KAuSe5 (Ibam)
functional: r2SCAN+SOC
valence-band spin splitting: 0.00 meV
spin-splitting coefficient αVB: 0.00 eV Å
spin-splitting energy ΔE (CB): 0.00 meV
SOC-induced spin-splitting parameter α (conduction band): 0.00 eV Å

C16H15NO3S (P-1)
functional: r2SCAN+SOC
valence-band spin splitting: 0.00 meV
spin-splitting coefficient αVB: 0.00 eV Å
spin-splitting energy ΔE (CB): 0.00 meV
SOC-induced spin-splitting parameter α (conduction band): 0.00 eV Å

CsKSeO3 (P-3m1)
functional: r2SCAN+SOC
valence-band spin splitting: 0.00 meV
spin-splitting coefficient αVB: 0.00 eV Å
spin-splitting energy ΔE (CB): 0.00 meV
SOC-induced spin-splitting parameter α (conduction band): 0.00 eV Å

SbAs (antimony arsenide) (P213)
functional: r2SCAN+SOC
valence-band spin splitting: 5 meV
spin-splitting energy ΔE (CB): 41 meV

Ca2NF (calcium nitride fluoride) (I41/amd)
functional: r2SCAN+SOC
valence-band spin splitting: 0.00 meV
spin-splitting coefficient αVB: 0.00 eV Å
spin-splitting energy ΔE (CB): 0.00 meV
SOC-induced spin-splitting parameter α (conduction band): 0.00 eV Å

dibasic lead sulfate (Pb3O2(SO4)) (P21/m)
functional: r2SCAN+SOC
valence-band spin splitting: 0.00 meV
spin-splitting coefficient αVB: 0.00 eV Å
spin-splitting energy ΔE (CB): 0.00 meV
SOC-induced spin-splitting parameter α (conduction band): 0.00 eV Å

Cs2SrCdSb2 (Pmc21)
functional: r2SCAN+SOC
valence-band spin splitting: 12 meV
spin-splitting coefficient αVB: 0.46 eV Å
spin-splitting energy ΔE (CB): 5 meV
SOC-induced spin-splitting parameter α (conduction band): 0.41 eV Å

Rb4KCuSb2 (R-3m)
functional: r2SCAN+SOC
valence-band spin splitting: 0.00 meV
spin-splitting coefficient αVB: 0.00 eV Å
spin-splitting energy ΔE (CB): 0.00 meV
SOC-induced spin-splitting parameter α (conduction band): 0.00 eV Å

La2CuInSe4 (Cmcm)
functional: r2SCAN+SOC
valence-band spin splitting: 0.00 meV
spin-splitting coefficient αVB: 0.00 eV Å
spin-splitting energy ΔE (CB): 0.00 meV
SOC-induced spin-splitting parameter α (conduction band): 0.00 eV Å

CuAu2PS4 (P1)
functional: r2SCAN+SOC
valence-band spin splitting: 15 meV
spin-splitting coefficient αVB: 0.19 eV Å
spin-splitting energy ΔE (CB): 25 meV
SOC-induced spin-splitting parameter α (conduction band): 0.53 eV Å

NiO2 (R-3m)
functional: r2SCAN+SOC
valence-band spin splitting: 0.00 meV
spin-splitting coefficient αVB: 0.00 eV Å
spin-splitting energy ΔE (CB): 0.00 meV
SOC-induced spin-splitting parameter α (conduction band): 0.00 eV Å

(NH4)2HAsO4 (P21/c)
functional: r2SCAN+SOC
valence-band spin splitting: 0.00 meV
spin-splitting coefficient αVB: 0.00 eV Å
spin-splitting energy ΔE (CB): 0.00 meV
SOC-induced spin-splitting parameter α (conduction band): 0.00 eV Å

CaV2O6 (calcium metavanadate) (P-31m)
functional: r2SCAN+SOC
valence-band spin splitting: 0.00 meV
spin-splitting coefficient αVB: 0.00 eV Å
spin-splitting energy ΔE (CB): 0.00 meV
SOC-induced spin-splitting parameter α (conduction band): 0.00 eV Å

C12H9ClN2S (P-1)
functional: r2SCAN+SOC
valence-band spin splitting: 0.00 meV
spin-splitting coefficient αVB: 0.00 eV Å
spin-splitting energy ΔE (CB): 0.00 meV
SOC-induced spin-splitting parameter α (conduction band): 0.00 eV Å

Rb2AgI3 (Pnma)
functional: r2SCAN+SOC
valence-band spin splitting: 0.00 meV
spin-splitting coefficient αVB: 0.00 eV Å
spin-splitting energy ΔE (CB): 0.00 meV
SOC-induced spin-splitting parameter α (conduction band): 0.00 eV Å

Rb3Tl3HgF8 (R-3m)
functional: r2SCAN+SOC
valence-band spin splitting: 0.00 meV
spin-splitting coefficient αVB: 0.00 eV Å
spin-splitting energy ΔE (CB): 0.00 meV
SOC-induced spin-splitting parameter α (conduction band): 0.00 eV Å

K2OsCdH6 (P-3m1)
functional: r2SCAN+SOC
valence-band spin splitting: 0.00 meV
spin-splitting coefficient αVB: 0.00 eV Å
spin-splitting energy ΔE (CB): 0.00 meV
SOC-induced spin-splitting parameter α (conduction band): 0.00 eV Å

Cs2Pd3S4 (P63/mmc)
functional: r2SCAN+SOC
valence-band spin splitting: 0.00 meV
spin-splitting coefficient αVB: 0.00 eV Å
spin-splitting energy ΔE (CB): 0.00 meV
SOC-induced spin-splitting parameter α (conduction band): 0.00 eV Å

K3LaY2Te6 (C2/m)
functional: r2SCAN+SOC
valence-band spin splitting: 0.00 meV
spin-splitting coefficient αVB: 0.00 eV Å
spin-splitting energy ΔE (CB): 0.00 meV
SOC-induced spin-splitting parameter α (conduction band): 0.00 eV Å

Na2BaSnTe4 (I-42m)
functional: r2SCAN+SOC
valence-band spin splitting: 3 meV
spin-splitting coefficient αVB: 0.13 eV Å
spin-splitting energy ΔE (CB): 0.00 meV
SOC-induced spin-splitting parameter α (conduction band): 0.05 eV Å

BaMo3O10 (barium trimolybdate) (P21/c)
functional: r2SCAN+SOC
valence-band spin splitting: 0.00 meV
spin-splitting coefficient αVB: 0.00 eV Å
spin-splitting energy ΔE (CB): 0.00 meV
SOC-induced spin-splitting parameter α (conduction band): 0.00 eV Å

NaSbBr4 (C2)
functional: r2SCAN+SOC
valence-band spin splitting: 8 meV
spin-splitting energy ΔE (CB): 34 meV

C12H13CdNO6S2 (P21)
functional: r2SCAN+SOC
valence-band spin splitting: 0.00 meV
spin-splitting energy ΔE (CB): 1 meV

BaSrSb2 (P-62m)
functional: r2SCAN+SOC
valence-band spin splitting: 0.00 meV
spin-splitting energy ΔE (CB): 0.00 meV